Simulation summary

LiAlS2O8 in C2/m was studied in DFT (PBEsol) (remark: without LO-TO splitting), where its highest-frequency Γ mode without LO–TO splitting equals 1296 cm-1.
Al3B2As5 in I-4m2 was studied in DFT (PBEsol) (remark: without LO-TO splitting), where its highest-frequency Γ mode without LO–TO splitting equals 604 cm-1.
SnNi2Ta2 in Cmmm (cell parameters taken from Zr2Ni2Sn) was studied in DFT (PBEsol) (remark: without LO-TO splitting), where its highest-frequency Γ mode without LO–TO splitting equals 269 cm-1.
Within DFT (PBEsol), Mo2TaCN2 in Cm (remark: without LO-TO splitting) is found to have a highest-frequency Γ mode without LO–TO splitting of 690 cm-1.
Ag5Sr in P6/mmm (cell parameters taken from SrMg5) was studied in hybrid DFT (HSE06) (remark: without LO-TO splitting), where its highest-frequency Γ mode without LO–TO splitting equals 82 cm-1.
Ir5V3 in Amm2 was studied in hybrid DFT (HSE06) (remark: without LO-TO splitting), where its highest-frequency Γ mode without LO–TO splitting equals 286 cm-1.
CdSrCs2Cl6 in Fm-3m was studied in hybrid DFT (HSE06) (remark: without LO-TO splitting), where its highest-frequency Γ mode without LO–TO splitting equals 275 cm-1.
Within DFT (r2SCAN), Ta2SrBa3O9 in P-3m1 ((0001) biaxial strain, ε∥ = +2%, ε⊥ = 0) (remark: without LO-TO splitting) is found to have a highest-frequency Γ mode without LO–TO splitting of 813 cm-1.